{"formula": "tetragonal P42/nmc Hf0.5Zr0.5O2 with La and W substituting 6.25% and 3.12% of the cations, respectively", "case": "stress-free, one quasi-random Zr15Hf14La2WO64 cell", "xc": "r2SCAN+rVV10", "⟨Z*⟩ of La [e]": 4.28, "⟨Z*⟩ of Hf [e]": 5.31, "⟨Z*⟩ of Zr [e]": 5.40, "⟨Z*⟩ of W [e]": 6.31, "⟨Z*⟩ of O [e]": -2.66}